DFT results

HgNa2Se2 in I4/mmm, No. 139, +0.8% biaxial strain in the (001) plane
functional: r2SCAN
static dielectric constant: 7

Al3AsGa2P4 in Imm2, No. 44, -1.2% biaxial strain in the (010) plane
functional: PBEsol
remark: doubtful
static dielectric constant: 11

GaAlN2 in P4/mmm
functional: PBEsol
static dielectric constant: 30

AlRbTe2 in C2/c, No. 15
functional: r2SCAN
static dielectric constant: 9